First-principles data

compound, case, method, remark, standard reduction potential vs SHE [V]
"aqueous redox couple [Cu(C₅H₈NO₂)(H₂O)₄]⁺/[Cu(C₅H₈NO₂)(H₂O)], written as [Cu(C₅H₈NO₂)(H₂O)₄]⁺ + e⁻ ⇌ [Cu(C₅H₈NO₂)(H₂O)] + 3 H₂O", "ligand, in any protonation state: L-prolinate", ωB97M-V/C-PCM//B3LYP-D4 with no outer waters and a literature proton hydration energy, the same calculation in ωB97M-V/SMD missed its lab check, 0.30